Computed values

crystal & space group & case & method & remark & result \\
\hline
Al+Ta co-substituted HfO$_{2}$ with the tetragonal P42/nmc structure (cation-site fractions: 12.5% Al, 12.5% Ta) & - & stress-free, one quasi-random Hf24Al4Ta4O64 cell & DFT-LDA & not checked against measurements; the tetragonal cell is distorted, and is tetragonal only on average & mean optical permittivity 5.05 \\
gas-phase dissociative ionization e⁻ + BH(NEt2) → B(NEt2) + H⁺ + 2 e⁻ & - & - & CCSD(T)//ωB97X-D3(BJ) & not checked against measurements & thermochemical threshold energy at 0 K 16.50 eV \\
Hf & P6$_{3}$/mmc, #194 & growth-type intrinsic stacking fault (I1) on (0001) & r2SCAN meta-GGA & rough & expansion normal to the fault 0.06 Å \\
the reaction SiBrI* → SiBr* + I* on Si-terminated C49-TiSi2(021) (axes a < c < b) & - & - & r2SCAN+rVV10//rev-vdW-DF2 & not checked against measurements & reaction energy (each species adsorbed separately) -1.05 eV \\
a free-standing (-111) film of 5 cation layers cut from monoclinic (P21/c) HfO2 & - & with 2 H2O taken up on each face per 44 Å² cell & r2SCAN+rVV10 & not checked against measurements & change from the bulk in the spacing between cation layers 1 and 2 (counted from the surface, mean of both faces) 0.2 %; change from the bulk in the spacing between cation layers 2 and 3 (counted from the surface, mean of both faces) 0.4 % \\
hexagonal BN & - & Vac$_{\mathrm{N}}$-H$_{\mathrm{i}}$, at the measured lattice, charge -1, C1 but nearly Cs symmetry, atom: the defect's H, with 1 B as neighbours & r2SCAN meta-GGA & - & on-site force constant (stiffest axis, with all other atoms held) 26.3 eV/Å²; on-site force constant (middle axis, with all other atoms held) 4.18 eV/Å²; on-site force constant (softest axis, with all other atoms held) 3.08 eV/Å²; harmonic zero-point energy with H less that with D 82 meV \\
(110) surface of silicon with every outermost atom terminated by a single fluorine atom & - & etch step (*Si)(*SiF)2SiF + H2O(g) → (*Si)(*SiF)SiF(OH) + *SiHF (H2O breaking the Si-Si chain bond), 1.25 nm² cell & r2SCAN+rVV10 & - & zero-point correction to the activation barrier (from the adsorbed state) -0.15 eV; zero-point correction to the transition-state energy (relative to the separated reactants) -0.08 eV; zero-point correction to the adsorption energy before reaction 0.07 eV; zero-point correction to the reaction energy (from the separated reactants to the product) 0.03 eV \\
amorphous Si3N4 with 4.3 NH2 and 4.3 NH per nm² & - & HfCl4 adsorbed on a full inhibitor layer of acetylacetone (enol) (bound by Hacac + NH2* → C5H7O2* + NH3; 3.4 per nm²), less one molecule per cell,, 1.16 nm² cell, gas at 10 Pa & transition-state theory on optB88-vdW//r2SCAN+rVV10 & not checked against measurements; one patch of a glass that a learned potential made; the slab has a lower form; with estimated vibrations & log10 of the equilibrium fractional coverage by the intact molecule, ignoring reactions (250 °C) -0.2 \\